Computed values

* InGaZnO4 in the amorphous phase, O atom (bonded to 2 In and 1 Zn; 3.42 Å from the defect) at interstitial H (charge -1; as H on metal; nearest metals Zn at 1.8 Å, In at 2.0 Å, Ga at 2.8 Å, Ga at 3.1 Å and In at 3.2 Å): LAK on r2SCAN geometries (remark: such values missed their lab check; a learned potential made the glass; usually not the lowest form at this charge) ¹⁷O C_Q 2.78 MHz